DFT results

formula & space group & method & result \\
\hline
ordered Cd₀.₅Zn₀.₅S₀.₇₅Se₀.₂₅ & P3m1 & rev-vdW-DF2 & formation energy per atom -0.8 eV atom⁻¹ \\
Cd3STe2 & I-4m2 & B3LYP & calculated minimum direct band gap 1.566 eV \\